Within DD-PBE0 on HSE06 geometries, strontium at the lanthanum position next to yttrium at the lanthanum position in A-type La<sub>2</sub>O<sub>3</sub> (charge 0, spin 1/2, about C1 symmetry, nucleus: La with 7 O at 2.32 to 2.79 Å, 4.77 Å from the atom with the most spin) (remark: a lower, rearranged state exists; the isotropic part lacks core polarization) is found to have an A<sub>iso</sub>(¹³⁹La) of 8.86 MHz and an anisotropic ¹³⁹La hyperfine coupling constant b (A∥ = a + 2b) of 4.87 MHz.